DFT results

| Formula | Space group | Functional | Result |
|---|---|---|---|
| orthorhombic lutetium manganese silicide (LuMnSi) | Pnma, #62 | r2SCAN | Lu 5d projected DOS at the Fermi level (states/eV per Lu atom) 0.84; Lu 4f projected DOS at the Fermi level (states/eV per Lu atom) 0.004; Mn 3d projected DOS at the Fermi level (states/eV per Mn atom) 0.82; Si 3p projected DOS at the Fermi level (states/eV per Si atom) 0.15 |
| cubic VPbO₃ | Pm-3m, #221 | r2SCAN+U | Pb 6s projected DOS at the Fermi level (states/eV per Pb atom) 0.004; Pb 6p projected DOS at the Fermi level (states/eV per Pb atom) 0.052; V 3d projected DOS at the Fermi level (states/eV per V atom) 1.06; O 2p projected DOS at the Fermi level (states/eV per O atom) 0.12 |
| tetragonal barium platinum copper antimonide (Ba₂Pt₄CuSb₃) | P-4m2, #115 | r2SCAN | Ba 5d projected DOS at the Fermi level (states/eV per Ba atom) 0.40; Pt 5d projected DOS at the Fermi level (states/eV per Pt atom) 0.34; Cu 3d projected DOS at the Fermi level (states/eV per Cu atom) 0.13; Sb 5s projected DOS at the Fermi level (states/eV per Sb atom) 0.032; Sb 5p projected DOS at the Fermi level (states/eV per Sb atom) 0.45 |
| orthorhombic Y-Al-Sn compound YAlSn | Cmcm, #63 | r2SCAN | Y 4d projected DOS at the Fermi level (states/eV per Y atom) 0.42; Al 3p projected DOS at the Fermi level (states/eV per Al atom) 0.11; Sn 5s projected DOS at the Fermi level (states/eV per Sn atom) 0.014; Sn 5p projected DOS at the Fermi level (states/eV per Sn atom) 0.31 |